First-principles data

HBr on clean Ti(0001), coverage 0.84 per nm², reacted: split into Br (on Ti) and H (on Ti), 1 Br-H bond opened by rev-vdW-DF2 (remark: the same calculation in r2SCAN+rVV10 missed its lab check; the program warned about an electronic state; other products may be lower) -> ΔE_ads, reactive, from the gas phase (exothermic < 0) -4.06 eV